Computed values

compound  space group  method  wavenumber of the most intense Raman band [cm⁻¹]  percent of the area under the Raman spectrum due to the strongest band  differential Raman cross section per unit volume of the strongest line [×10⁻⁹ per cm per sr]  Raman efficiency (total) [×10⁻⁹ per cm per sr]  average electronic contribution to the dielectric constant  observed
VLiCs2O4  Cmc2_1, No. 36  r2SCAN  847  27  83  310  2.95  -
Be2ZnSe3  Cc, No. 9  r2SCAN  189  27  130  470  5.86  -
RhThSb  F-43m, No. 216  r²SCAN+rVV10 and r²SCAN  121  91  30000  33000  17.98  -
HfB2O5  P21/c  r2SCAN  922  7  11  160  3.78  -
Ca3(BH4)3(BO3)  Cmc21  r2SCAN  2374  37  200  540  2.85  -
Ba5OSe4  I4, No. 79  r²SCAN+rVV10 and r²SCAN  82  33  76  230  4.71  -
YBaSi4N7  P6_3mc, No. 186  r2SCAN  795  26  49  190  4.88  -
β-gallia  C2/m, No. 12  r2SCAN  200  27  35  130  3.77  electronic permittivity = 3.57 (β)
ZrMgSr2S5  Cmc2_1, No. 36  r2SCAN  330  18  430  2400  5.60  -
Cd3Se2S  Cc  r²SCAN+rVV10 and r²SCAN  131  18  52  280  6.17  -
W2Se3S  P-6m2  r²SCAN+rVV10 and r²SCAN  255  53  2400  4500  11.54  -
dipotassium zinc diphosphate  P4_2/mnm, No. 136  r2SCAN  1020  29  28  97  2.40  -